{"compound": "monoclinic CrVP2Se8", "space_group": "C2", "system": "2D form, 2 layers", "method": "rVV10", "D(E) averaged from about 0.2 eV below to about 0.2 eV above EF [states/eV per atom]": 0.399, "spin polarization near the Fermi level [%]": 73.70, "largest local magnetic moment (spin contribution) [μB]": 2.700}
{"compound": "tetragonal CdTeMoO6", "space_group": "P-421m", "system": "2D form, 1 layer", "method": "r2SCAN+rVV10", "calculated direct band gap [eV]": 3.654, "measured": "bulk CdTeMoO6 (tetragonal, P-421m): band gap = 3.59 eV"}
{"compound": "rhombohedral NbZrCN", "space_group": "R3m", "system": "point defect V_C^{×}, 28-atom cell, from the pure elements", "method": "PBEsol", "formation energy [eV]": 1.4}
{"compound": "hexagonal Li3As (trilithium arsenide)", "space_group": "P6/mmm", "system": "(11-20) surface plane, 11.3 Å film", "method": "PBE", "ionization potential (IP) [eV]": 4.0}